Calculated properties

4H-SiC(0001̄) terminated by one H per top-layer C atom, after adsorption of 4.1 HF nm⁻², reaction HF(g) → HF(surface, split or whole), periodic surface cell, 0.98 nm² in area by HSE06//r2SCAN+rVV10 (remark: r2SCAN+rVV10 missed its lab check on metals; a rebuilt layer, which a real surface needn't reach; on the hexagonally stacked one of this polytype's two terraces) => mean reaction energy (from zero up to this coverage) -0.98 eV, mean reaction energy (from 3.1 per nm² up to this coverage) -0.64 eV
interstitial Rh in borosilicate glass at 4 B : 15 Si, lowest-energy site per supercell, averaged over supercells by PBEsol on r2SCAN geometries (remark: not checked against measurements; the glass is a bond-switching model) => transition level above valence band (+2/+1) 0.69 eV, transition level above valence band (+1/0) 2.22 eV, transition level above valence band (0/-1) 3.49 eV
monoclinic Ga₂O₃, Be_Ga–Zn_Ga pair, lowest formation energy configuration for each q by HSE06 (remark: the supercell may bias an open shell's anisotropy; not checked against measurements) => lowest principal value of the elastic dipole (positive if it expands the crystal) (charge -1, Fermi level at the valence band top) -5.1 eV, middle principal value of the elastic dipole (positive if it expands the crystal) (charge -1, Fermi level at the valence band top) -4.4 eV, highest principal value of the elastic dipole (positive if it expands the crystal) (charge -1, Fermi level at the valence band top) -1.4 eV
AB-type thermal Ru ALD on Ru(101̄1) (A = Ru(dmpd)(EtCp), B = O₂), doses: 10 Pa for 2 s then 100 Pa for 10 s, with 5 s purges, dmpd: 2,4-dimethylpentadienyl by a mean-field microkinetic model on RPBE//rev-vdW-DF2 (worse than guessing on published processes) (remark: this model missed its lab check; the model has no sink for the precursor's carbon, so any that stays limits growth; saturation is unsure, as dense layers rebuild the surface; no growth of Ru, with solid RuO2 favoured; that may be false, as this functional puts deposition too far uphill) => net Ru growth per cycle (100 °C) 0.00 atoms/nm², net Ru growth per cycle (200 °C) 0.00 atoms/nm²
reaction Si3H8* → SiH3SiH2SiH2* + H* on Si-terminated MnP-type RhSi(011) (axes b < a < c) precovered with 4.4 PF3 per nm², slab area 1.58 × 10⁻¹⁴ cm² per cell by rev-vdW-DF2 (remark: this method missed its lab check on clean surfaces' barriers; the saddle has no imaginary mode on a rigid slab; any barrier to entering the layer is left out) => energy of the transition state relative to the gas-phase reactant -0.35 eV
NH₃ overlayer on RuAl(110) with both Al and Ru exposed, slab area 1.01 × 10⁻¹⁴ cm² per cell by r2SCAN+rVV10//rev-vdW-DF2 (remark: not checked against measurements; at best metastable in rev-vdW-DF2; the slab's lower magnetic state isn't used) => mean adsorption energy per adsorbate (negative if bound) (6.9 per nm²) -0.70 eV
Cl-saturated (2×1) dimer surface of Si(100), one Cl per dimer atom, after 6.8 nm⁻² of Cl→F exchange, one impact of a neutral 25 eV Ar atom, 0° incidence (along the normal), aimed 0.1 Å from the top Si atom, passing an F 1.5 Å above the top at 0.59 Å and an Si at the top at 0.10 Å, slab temperature 0 K, depths from the uppermost host atom, positive into the slab by r2SCAN molecular dynamics (remark: one trajectory, not a mean) => depth of the projectile (at 1.2 fs) -4.69 Å, depth of the projectile (at 7.1 fs) -4.04 Å, depth of the projectile (at 13 fs) -3.39 Å, depth of the projectile (at 20.4 fs) -2.70 Å, depth of the projectile (at 30.5 fs) -2.13 Å, depth of the projectile (at 43.4 fs) -1.61 Å
amorphous In-Ga-Zn oxide (In:Ga:Zn = 1:3:6), H atom (neighbours Ga at 1.74 Å (which has 3 O), Zn at 1.81 Å (3 O); nearest O at 2.72 and 2.82 Å) at an O vacancy holding one H (charge 0; as H on metal; the missing O was bonded to 2 Ga and 2 Zn; nearest metals Zn at 2.0 Å, Zn at 2.1 Å, Ga at 2.1 Å, Ga at 2.3 Å and Zn at 3.1 Å) by r²SCAN (remark: a learned potential made the glass; this form is never the stable one in HSE06) => net s spin on the atom (in its PAW sphere) 0.013 electrons
GaN(10-10), with one F on each top Ga and one H on each top N, Hf atom (in C8H25HfN4; bonded to 4 N, and to 2 F of the surface) of reacted Hf(NMe2)4 (turned into C8H25HfN4 (with H from the slab, on F)), adsorbate coverage of 1.01 per nm² by r2SCAN+rVV10 (remark: other products may be lower) => shortest bond length Hf-N 2.02 Å, longest bond length Hf-N 2.43 Å, shortest bond length Hf-F (to the surface) 2.24 Å, longest bond length Hf-F (to the surface) 2.28 Å, height above the adsorbate-free surface's top heavy atom 1.8 Å
Cu(111) (clean surface), N atom (bonded to C and W, and to Cu of the surface) of intact adsorbed W(NtBu)2(NMe2)2, adsorbate coverage of 0.67 per nm² by r2SCAN on r2SCAN+rVV10 geometries => Bader charge of N (ground state) -1.15 e, Bader charge of N (with the core hole, counting its charge) -1.11 e, adsorbate's gain of Bader electrons with the core hole (which overstates the charge transfer) 0.72
F on O's site in amorphous InGaZnO4 (cooled at 3 K/ps), at an O site originally bonded to Ga at 1.84 Å, Ga at 1.86 Å, In at 2.20 Å by DD-PBE0 (remark: a learned potential made the glass; not checked against measurements; one site in one model) => Fermi level, counted upwards from the conduction band minimum, at which the ion takes two electrons and parts into a neutral O vacancy and a distant ion (charge +1) 0.07 eV
γ-InSe (R3m) with Cl on 3.12% of the Se sites (5.3×10²⁰ cm⁻³), bulk layered crystal, periodic array of neutral dopants, site beside 3 In (in its layer's upper half, along z), at the undoped r2SCAN+rVV10 lattice, no spin-orbit coupling by LAK on r2SCAN+rVV10 geometries (remark: the same calculation in HSE06 missed its lab check) => computed change in the band gap on doping (between the host-like band edges) -0.043 eV